{"compound": "MoReS₄", "system": "2D sheet, +1% biaxial strain in its plane", "method": "DFT-PBE", "average nearest-neighbor distance ⟨dNN⟩ [Å]": 2.398, "height difference Δz between the highest and lowest atoms [Å]": 3.216, "shortest S nearest-neighbour distance [Å]": 2.383, "longest S bond length in the first coordination shell [Å]": 2.470}